According to DFT-HSE06, fluorine replacing oxygen (F(O)) in PdSeO4 [C2/c] (8f (0.18, 0.08, 0.78)) has an acceptor ionization energy (0/−) of 1.25 eV and a trap depth Ec − Et (0/−) of 2.05 eV.